{"compound": "Bi2Ge3O9", "space_group": "P63/m, No. 176", "method": "r2SCAN shifted to the HSE06 gap", "n_⊥c (λ = 589 nm)": 1.95, "index of refraction for c-polarized light (589 nm)": 1.92}
{"compound": "Ca2La2RhPt2", "space_group": "C2/m, No. 12", "method": "r2SCAN meta-GGA", "La 5d electron count per atom (filled states)": 2.2, "mean energy of the filled lanthanum 5d states measured from the Fermi level [eV]": -2.41, "La 4f electron count per atom (filled states)": 0.2, "mean energy of the filled lanthanum 4f states measured from the Fermi level [eV]": -2.25, "Rh 4d electron count per atom (filled states)": 8.5, "mean energy of the filled rhodium 4d states measured from the Fermi level [eV]": -2.24}
{"compound": "Ba3ScHf2O9", "space_group": "P-3m1, No. 164", "method": "r2SCAN meta-GGA", "electric field gradient V_zz at Sc [×10²¹ V/m²]": -0.10, "EFG asymmetry (Sc)": 0.00, "magnitude of e²qQ/h at the Sc site [MHz]": 0.539, "highest ν_NQR(Sc) [MHz]": 0.116, "electric field gradient V_zz at Hf [×10²¹ V/m²]": 0.03}
{"compound": "Sr2Ca3Zn4", "space_group": "P21/c", "method": "r2SCAN meta-GGA", "modulus of elasticity in shear [GPa]": 9.4, "Young modulus [GPa]": 25.2, "ν": 0.35, "density [g/cc]": 3.40, "bulk modulus [GPa]": 26.6, "universal elastic anisotropy index": 1.3}
{"compound": "Y3CoIn", "space_group": "P-1, No. 2", "method": "r2SCAN meta-GGA", "ρλ along the worst axis [×10⁻¹⁶ Ω m²]": 73.8}
{"compound": "Cr2Mn3Ga", "space_group": "P4/mmm, No. 123", "method": "r2SCAN meta-GGA", "plasma frequency [eV]": 4.06, "square root of the mean-square Fermi velocity [×10⁵ m/s]": 3.79, "ρ_0λ product [×10⁻¹⁶ Ω m²]": 13.0, "smallest intraband plasma frequency [eV]": 2.46, "maximum plasma energy ħω_p [eV]": 4.66, "product of bulk resistivity and mean free path (ρ_0λ) along the optimal axis [×10⁻¹⁶ Ω m²]": 10.2}
{"compound": "V3(PO4)2", "space_group": "P21/c", "method": "r2SCAN+U", "effective electron mass at 5° to the ab-plane normal [m_0]": 0.69, "effective electron mass at 5° to the a direction [m_0]": 0.88, "electron effective mass along b [m_0]": 0.98}
{"compound": "Ag2MnV2Te6", "space_group": "C2/m, No. 12", "method": "r2SCAN+rVV10", "plasma frequency [eV]": 1.68, "square root of the mean-square Fermi velocity [×10⁵ m/s]": 2.91, "ρ_0λ product [×10⁻¹⁶ Ω m²]": 62.6, "smallest intraband plasma frequency [eV]": 1.15, "maximum plasma energy ħω_p [eV]": 1.91, "product of bulk resistivity and mean free path (ρ_0λ) along the optimal axis [×10⁻¹⁶ Ω m²]": 48.6}
{"compound": "Tl3PbIn3Br8", "space_group": "R-3m, No. 166", "method": "r2SCAN+rVV10", "minimum Pb–Br interatomic distance [Å]": 3.05, "minimum In–Br interatomic distance [Å]": 3.27, "minimum Tl–Br interatomic distance [Å]": 3.29}
{"compound": "Y6Rh2AuTe3", "space_group": "C2/m", "method": "r2SCAN+rVV10", "plasma frequency [eV]": 2.78, "square root of the mean-square Fermi velocity [×10⁵ m/s]": 4.05, "ρ_0λ product [×10⁻¹⁶ Ω m²]": 28.7, "smallest intraband plasma frequency [eV]": 2.51, "maximum plasma energy ħω_p [eV]": 3.14, "product of bulk resistivity and mean free path (ρ_0λ) along the optimal axis [×10⁻¹⁶ Ω m²]": 24.3}
{"compound": "MnGa2Cl4", "space_group": "Pbam, No. 55", "method": "r2SCAN+U+rVV10", "electron mass parallel to the c-axis [m_0]": 0.33, "a-axis electron effective mass [m_0]": 0.79, "electron effective mass along b [m_0]": 11}
{"compound": "La5MgSn3", "space_group": "P63/mcm, No. 193", "method": "r2SCAN meta-GGA", "net magnetization [μB per atom]": 0.31}
{"compound": "Cs4ZnO3", "space_group": "P21/c, No. 14", "method": "r2SCAN+rVV10", "⟨q_Bader⟩(Cs) [e]": 0.77, "⟨q_Bader⟩(Zn) [e]": 1.04, "⟨q_Bader⟩(O) [e]": -1.37}
{"compound": "Zr2CN", "space_group": "C2/c, No. 15", "method": "r2SCAN meta-GGA", "wavelength of the reflectance dip [nm]": 510, "reflectivity at the dip [%]": 18}
{"compound": "NaBr·2H2O", "space_group": "P21/c", "method": "r2SCAN+rVV10", "46 component of the elastic stiffness tensor in Voigt notation [GPa]": -1.1}
{"compound": "thallium monochloride (TlCl)", "space_group": "Cmcm, No. 63", "method": "r2SCAN+rVV10 shifted to the HSE06 gap", "absorption threshold for vertical transitions at α = 1 μm⁻¹ [eV]": 3.11, "calculated absorption onset relative to the band gap [eV]": 0.09, "absorption threshold for vertical transitions at α = 10 μm⁻¹ [eV]": 3.83, "589 nm absorption coefficient due to k-conserving transitions [per μm]": 0.00, "η_max of an ideal 0.5 μm thick solar cell (direct transitions only) [%]": 3.3}